- [MoO3F(OH)]2- in aqueous media, distorted trigonal bipyramidal, singlet: ωB97M-V/SMD//B3LYP-D4 with no outer waters WBI of the Mo-F bond 0.29, minimum Mo=O Wiberg bond order 1.43, highest Mo–oxo Wiberg bond order 1.47, Wiberg index W_Mo–OH 0.59